Si3CGe2 (Cm) by BEEF-vdW => density of electronic states g(E) within roughly 0.4 eV on either side of the Fermi level 0.042 states/eV per atom
TiNb2As (I-4) by r2SCAN => density of electronic states g(E) within roughly 0.4 eV on either side of the Fermi level 0.747 states/eV per atom
Ni3GaTe2 (P63/mmc) by r²SCAN+rVV10 => density of electronic states g(E) within roughly 0.4 eV on either side of the Fermi level 0.577 states/eV per atom
In2BSb3 (I-4m2) by v2-sregTM => density of electronic states g(E) within roughly 0.4 eV on either side of the Fermi level 0.147 states/eV per atom
K2TiNbO6 (P4mm), neutral missing K atom (site 1 of 2), 30-atom cell by PBEsol => density of electronic states g(E) within roughly 0.4 eV on either side of the Fermi level 0.453 states/eV per atom, spin polarisation near the Fermi level -47.45 %, total magnetic moment per cell 3.867 μ_B, largest local spin magnetic moment μ_spin 0.457 μ_B
WP2 (C2/m), Cl substituting for P (6-fold site), 1 in 24 by vdW-DF => density of electronic states g(E) within roughly 0.4 eV on either side of the Fermi level 0.382 states/eV per atom
Y2Pd6B (P4/mmm), neutral missing Pd atom (14-fold site), 36-atom cell by HSE06 => density of electronic states g(E) within roughly 0.4 eV on either side of the Fermi level 0.219 states/eV per atom
Ta4Os3Ru (C2) by r2SCAN => density of electronic states g(E) within roughly 0.4 eV on either side of the Fermi level 0.591 states/eV per atom, mixing energy relative to TaRu and TaOs in the Imma structure -5.073 meV atom⁻¹
Nb3Te2 (I4/mmm), neutral Nb vacancy (9-fold site), 25-atom cell by rev-vdW-DF2 => density of electronic states g(E) within roughly 0.4 eV on either side of the Fermi level 0.639 states/eV per atom
Y4CSeS2 (P2/m), P substituting for Se, 25% P by PBEsol => density of electronic states g(E) within roughly 0.4 eV on either side of the Fermi level 0.269 states/eV per atom
LaCu2GeSi (I4mm), Sb substituting for Si, 1 in 5 by r2SCAN => density of electronic states g(E) within roughly 0.4 eV on either side of the Fermi level 0.240 states/eV per atom
BaPt2Au3 (P6/mmm) by LDA (VWN) (remark: doubtful) => density of electronic states g(E) within roughly 0.4 eV on either side of the Fermi level 0.410 states/eV per atom
MgPt2Si2 (C2/m), neutral antisite Pt on the Mg sublattice, 30-atom cell by r²SCAN+SOC => density of electronic states g(E) within roughly 0.4 eV on either side of the Fermi level 0.281 states/eV per atom
Mo2V2S7Se (P1), W substituting for Mo (next to 5 S and 1 Se), 1 in 4 by r²SCAN+D3(BJ) => density of electronic states g(E) within roughly 0.4 eV on either side of the Fermi level 0.506 states/eV per atom
BaAuIn2Ge (Fmm2) by WC => density of electronic states g(E) within roughly 0.4 eV on either side of the Fermi level 0.352 states/eV per atom
ScCuGe (P31m), Sn substituting for Ge (next to 3 Cu and 6 Sc), 1 in 9 by PBEsol => density of electronic states g(E) within roughly 0.4 eV on either side of the Fermi level 0.242 states/eV per atom
CaLa6Te8 (I4/mmm), neutral missing La atom, 30-atom cell by r²SCAN+SOC (remark: doubtful) => density of electronic states g(E) within roughly 0.4 eV on either side of the Fermi level 0.328 states/eV per atom
TiHfCN (P4/mmm) by r2SCAN => density of electronic states g(E) within roughly 0.4 eV on either side of the Fermi level 0.275 states/eV per atom
C54 TiSi2, Pt substituting for Ti, 1 in 12 by HSE06 => density of electronic states g(E) within roughly 0.4 eV on either side of the Fermi level 0.249 states/eV per atom
HfCoSi (Pnma) by TASK => density of electronic states g(E) within roughly 0.4 eV on either side of the Fermi level 0.617 states/eV per atom
ZrPtPd2 (P4/mmm), Hf substituting for Zr, 1 in 8 by HSE06 (remark: doubtful: the average over energy may be far from the value at the Fermi level itself, and can even change the other way) => density of electronic states g(E) within roughly 0.4 eV on either side of the Fermi level 0.321 states/eV per atom
VNi12Ga3 (P4/mmm), Zn substituting for Ni (site 2 of 5), 8.33% Zn by rVV10 => density of electronic states g(E) within roughly 0.4 eV on either side of the Fermi level 0.626 states/eV per atom, total magnetic moment per cell 0.000 μ_B, largest local spin magnetic moment μ_spin 0.000 μ_B
rocksalt CdO, Ni substituting for Cd, 1 in 16 by r²SCAN+rVV10 (remark: doubtful: the average over energy may be far from the value at the Fermi level itself, and can even change the other way) => density of electronic states g(E) within roughly 0.4 eV on either side of the Fermi level 0.203 states/eV per atom
Ag3VF8 (C222), neutral interstitial F, 36-atom cell by v2-sregTM => density of electronic states g(E) within roughly 0.4 eV on either side of the Fermi level 0.412 states/eV per atom
La2Ni2GeSi (P-6m2) by HSE06 => density of electronic states g(E) within roughly 0.4 eV on either side of the Fermi level 0.626 states/eV per atom
Mg2VO4 (Fd-3m), Li substituting for vanadium, 1 in 4 by r2SCAN => density of electronic states g(E) within roughly 0.4 eV on either side of the Fermi level 0.106 states/eV per atom, total magnetic moment per cell 0.001 μ_B, largest local spin magnetic moment μ_spin 0.000 μ_B
Mo2CuAl9 (P312), neutral missing Mo atom (next to 12 Al), 36-atom cell by r2SCAN => density of electronic states g(E) within roughly 0.4 eV on either side of the Fermi level 0.438 states/eV per atom
CaCo2In9 (P6/mmm), Fe substituting for Co, 1 in 6 by r²SCAN+rVV10 => density of electronic states g(E) within roughly 0.4 eV on either side of the Fermi level 0.313 states/eV per atom
TaPd (P4/mmm) by OFR2 => density of electronic states g(E) within roughly 0.4 eV on either side of the Fermi level 0.714 states/eV per atom
Sc3RuGa2Al3 (P31m), Cd substituting for Ga, 1 in 6 by r2SCAN => density of electronic states g(E) within roughly 0.4 eV on either side of the Fermi level 0.549 states/eV per atom
MnPd6Bi (P4/mmm), neutral Pd vacancy (next to 4 Bi and 8 Pd), 32-atom cell by r²SCAN+rVV10 => density of electronic states g(E) within roughly 0.4 eV on either side of the Fermi level 0.589 states/eV per atom, spin polarisation near the Fermi level -0.96 %, total magnetic moment per cell 19.32 μ_B, largest local spin magnetic moment μ_spin 4.330 μ_B
rhombohedral Bi (R-3m), substitutional Ni, 1 in 32 by r2SCAN => density of electronic states g(E) within roughly 0.4 eV on either side of the Fermi level 0.297 states/eV per atom